DFT results

Tl2HgI4 (Pnma)
functional: r2SCAN+rVV10
computed minimum direct band gap: 2.18 eV

Na2RuO4 (P-62m)
functional: DFT-r2SCAN
E_form: -1.37 eV per atom